DFT results

With HSE06 hybrid DFT, we obtain for Nb substituting for Ga in chalcopyrite AgGaSe2 in I-42d (1 in 8) (remark: doubtful: it includes the strain energy of another functional's geometry) a substitution energy of 0.88 eV.
Calculations on Cr substituting for B in wurtzite BP in P63mc (1 in 36) with r2SCAN+rVV10 yield a substitution energy of 3.90 eV.
Calculations on Ga$_{Cd}$ in tetragonal SnCdCu$_2$Te$_4$ in I-42m, no. 121 (1/4 substitution) with DFT (PBEsol) (remark: doubtful) yield a substitution energy of 0.35 eV.
With MS-B86bl, we obtain for S$_{Se}$ (site 3 of 5) in triclinic Zr$_3$Hf$_2$Se$_{10}$ in P-1, no. 2 (1/20 substitution) (remark: doubtful: it includes the strain energy of another functional's geometry) a substitution energy of -0.30 eV.
Calculations on Mg substituting for Al (site 3 of 3) in In2Ga2Al3As7 in Cm (1 in 9) with HSE06 hybrid DFT (remark: doubtful: it includes the strain energy of another functional's geometry) yield a substitution energy of 0.91 eV.
With rVV10, we obtain for As$_{Se}$ (3-fold site) in trigonal BiSb$_5$Se$_2$Te$_7$ in P3m1, no. 156 (1/6 substitution) (remark: doubtful) a substitution energy of 0.79 eV.
Calculations on Au$_{Pt}$ in L12 Ni$_3$Pt (1/8 substitution) with HSE06 hybrid DFT (remark: doubtful: it includes the strain energy of another functional's geometry) yield a substitution energy of -1.62 eV.
With DFT (PBEsol), we obtain for Ce$_{Ta}$ (site 1 of 2) in beta-TaBiO$_4$ (1/4 substitution) a substitution energy of 1.57 eV.
With rev-vdW-DF2, we obtain for Cl substituting for S (site 2 of 6) in ScAs3S6 in P21/m (1 in 24) (remark: doubtful: it includes the strain energy of another functional's geometry) a substitution energy of 0.18 eV.
Calculations on Sb$_{Cd}$ in tetragonal Zn$_3$CdO$_4$ in I-42m, no. 121 (1/4 substitution) with HSE06 hybrid DFT (remark: doubtful: it includes the strain energy of another functional's geometry) yield a substitution energy of 2.02 eV.
Calculations on Sb substituting for Sn (site 3 of 5) in SiSn in C2 (1 in 15) with r2SCAN+SOC (remark: doubtful: it includes the strain energy of another functional's geometry) yield a substitution energy of 0.52 eV.
Calculations on Mn$_{Cu}$ in monoclinic CuPd$_2$La$_2$ in C2/m, no. 12 (1/6 substitution) with PET-OMat-S (machine-learned potential) yield a substitution energy of 0.64 eV.
Calculations on As substituting for Si (next to 3 Co and 1 Ni) in TaCoNiSi3 in R3m (1 in 12) with HSE06 hybrid DFT yield a substitution energy of 0.83 eV.
With optB88-vdW, we obtain for I$_{S}$ (next to 3 W) in monoclinic MoWS$_2$Te$_2$ in P2$_1$/m, no. 11 (1/8 substitution) (remark: doubtful: it includes the strain energy of another functional's geometry) a substitution energy of 0.91 eV.
Calculations on Pd substituting for Sn in chalcopyrite CdSnP2 in I-42d (1 in 8) with vdW-DF3-opt1 yield a substitution energy of 1.22 eV.
Calculations on Hg$_{Cu}$ (site 1 of 2) in triclinic AlInCu$_2$S$_3$Se in P1, no. 1 (1/8 substitution) with vdW-DF-cx (remark: doubtful: it includes the strain energy of another functional's geometry) yield a substitution energy of 1.59 eV.